{"compound": "indium gallium oxide (In₃GaO₆)", "space_group": "No. 148", "method": "G0W0 with the Bethe-Salpeter equation (from r2SCAN)", "energy of the lowest-lying direct excitonic state at the G₀W₀+BSE level [eV]": 3.23, "computed electron–hole binding energy counted in the optical gap E_opt [eV]": 0.18}
{"compound": "Ag₂Mg₂TeO₆", "space_group": "No. 12", "method": "G0W0 with the Bethe-Salpeter equation (from r2SCAN)", "energy of the lowest-lying direct excitonic state at the G₀W₀+BSE level [eV]": 3.00, "computed electron–hole binding energy counted in the optical gap E_opt [eV]": 0.40}
{"compound": "monoclinic Li2SnO3", "space_group": "C2/c", "method": "G0W0 with the Bethe-Salpeter equation (from r2SCAN)", "energy of the lowest-lying direct excitonic state at the G₀W₀+BSE level [eV]": 5.62, "computed electron–hole binding energy counted in the optical gap E_opt [eV]": 0.53}
{"compound": "SnB₄S₇", "space_group": "No. 31", "method": "G0W0 with the Wannier-Mott model (from r2SCAN)", "remark": "with the binding by the Wannier-Mott model", "energy of the lowest-lying direct excitonic state at the G₀W₀+BSE level [eV]": 3.44}
{"compound": "sodium niobium nitride (NaNbN₂)", "space_group": "No. 166", "method": "G0W0 with the Wannier-Mott model (from r2SCAN)", "remark": "with the binding by the Wannier-Mott model", "energy of the lowest-lying direct excitonic state at the G₀W₀+BSE level [eV]": 2.02}
{"compound": "CsNbSBr₄", "space_group": "No. 5", "method": "G0W0 with the Bethe-Salpeter equation (from r2SCAN)", "energy of the lowest-lying direct excitonic state at the G₀W₀+BSE level [eV]": 2.36, "computed electron–hole binding energy counted in the optical gap E_opt [eV]": 1.46}
{"compound": "lanthanum indium oxide (La₃InO₆)", "space_group": "No. 36", "method": "G0W0 with the Bethe-Salpeter equation (from r2SCAN)", "energy of the lowest-lying direct excitonic state at the G₀W₀+BSE level [eV]": 4.37, "computed electron–hole binding energy counted in the optical gap E_opt [eV]": 0.41}
{"compound": "CaSnTeO₆", "space_group": "No. 149", "method": "G0W0 with the Bethe-Salpeter equation (from r2SCAN)", "energy of the lowest-lying direct excitonic state at the G₀W₀+BSE level [eV]": 4.92, "computed electron–hole binding energy counted in the optical gap E_opt [eV]": 0.78}
{"compound": "chalcopyrite MgSiAs₂", "method": "G0W0 with the Wannier-Mott model (from r2SCAN)", "energy of the lowest-lying direct excitonic state at the G₀W₀+BSE level [eV]": 2.09}
{"compound": "scandium molybdenum oxide (Sc₂MoO₆)", "space_group": "No. 150", "method": "G0W0 with the Bethe-Salpeter equation (from r2SCAN)", "energy of the lowest-lying direct excitonic state at the G₀W₀+BSE level [eV]": 3.25, "computed electron–hole binding energy counted in the optical gap E_opt [eV]": 0.70}
{"compound": "Tl3AsO4", "space_group": "P63", "method": "G0W0 with the Bethe-Salpeter equation (from r2SCAN)", "energy of the lowest-lying direct excitonic state at the G₀W₀+BSE level [eV]": 4.10, "computed electron–hole binding energy counted in the optical gap E_opt [eV]": 0.33}
{"compound": "scandium aluminum nitride (ScAlN₂)", "space_group": "No. 26", "method": "G0W0 with the Bethe-Salpeter equation (from r2SCAN)", "energy of the lowest-lying direct excitonic state at the G₀W₀+BSE level [eV]": 4.20, "computed electron–hole binding energy counted in the optical gap E_opt [eV]": 0.38}
{"compound": "Bi₃SbO₇", "space_group": "No. 2", "method": "G0W0 with the Bethe-Salpeter equation (from r2SCAN)", "energy of the lowest-lying direct excitonic state at the G₀W₀+BSE level [eV]": 3.63, "computed electron–hole binding energy counted in the optical gap E_opt [eV]": 0.32}
{"compound": "zinc titanium oxide (Zn₂Ti₃O₈)", "space_group": "No. 186", "method": "G0W0 with the Bethe-Salpeter equation (from r2SCAN)", "energy of the lowest-lying direct excitonic state at the G₀W₀+BSE level [eV]": 3.85, "computed electron–hole binding energy counted in the optical gap E_opt [eV]": 0.66}
{"compound": "FeAsS", "space_group": "P21/c", "method": "G0W0 with the Wannier-Mott model (from r2SCAN)", "remark": "with the binding by the Wannier-Mott model", "energy of the lowest-lying direct excitonic state at the G₀W₀+BSE level [eV]": 0.96}
{"compound": "Tl6Si2O7", "space_group": "P-3", "method": "G0W0 with the Wannier-Mott model (from r2SCAN)", "energy of the lowest-lying direct excitonic state at the G₀W₀+BSE level [eV]": 2.69}
{"compound": "Sb₂O(SO₄)(TeO₃)", "space_group": "No. 2", "method": "G0W0 with the Bethe-Salpeter equation (from r2SCAN)", "energy of the lowest-lying direct excitonic state at the G₀W₀+BSE level [eV]": 4.92, "computed electron–hole binding energy counted in the optical gap E_opt [eV]": 0.85}
{"compound": "barium neodymium gallium oxide (BaNdGaO₄)", "space_group": "No. 107", "method": "G0W0 with the Bethe-Salpeter equation (from r2SCAN)", "remark": "4f levels left out", "energy of the lowest-lying direct excitonic state at the G₀W₀+BSE level [eV]": 5.08, "computed electron–hole binding energy counted in the optical gap E_opt [eV]": 0.30}
{"compound": "calcium titanium oxide (Ca₂Ti₃O₈)", "space_group": "No. 12", "method": "G0W0 with the Bethe-Salpeter equation (from r2SCAN)", "energy of the lowest-lying direct excitonic state at the G₀W₀+BSE level [eV]": 4.27, "computed electron–hole binding energy counted in the optical gap E_opt [eV]": 0.85}